First-principles data

Compound	Symmetry	Case	Theory	Remark	Result
AsIr2La2P3Ru2	C2	-	rVV10+SOC	-	formation enthalpy -0.85 eV per atom
BaP3Pt2	P2_1/c	-	TPSS	-	theoretical E_gap (HOMO-LUMO) 0.122 eV
Mg3Pb4S3Se4	R3m	-	DFT-LDA	-	theoretical maximum bandgap in the neighbourhood of the Fermi energy 0.313 eV; theoretical E_gap (HOMO-LUMO) 0.313 eV
Na3Cu3P2Se8	P1	-	DFT (PBEsol)	-	average volume per atom 23.1 A^3/atom
dimolybdenum trioxide	R-3c	-	DFT (PBEsol)	-	formation enthalpy -1.82 eV per atom
Au3Ba2SnZn4	P-4m2	neutral point defect C_i, 30-atom cell, from the pure elements	DFT (PBEsol)	doubtful: it relaxed to a cell whose proportions differ from the given one's by over 8%	defect formation energy 2.69 eV
AuCl6Cs2Cu	I4/mmm	point defect F_Cl (next to 1 Au), 1 in 18	SevenNet-l3i5 (machine-learned potential)	-	substitution energy E_sub -1.08 eV
Ta5Mo4Co	P4/mmm	(110) surface, 9.0 Å film	EAM (force field)	-	specific surface energy 2.14 J m-2